## a free-standing (011) film of 8 cation layers cut from polar orthorhombic (Pca21) ZrO2, polar axis c, with 1 × (Cl⁻ added on the positive face and H⁺ added on the negative face) per 38 Å² cell
one-shot HSE06 on r2SCAN+rVV10 orbitals and geometries results
remark: not checked against measurements; rough, as the bare film leaves this phase
E(products) − E(reactants) per pair of charges put on the faces when the bare slab takes up HCl: -0.982 eV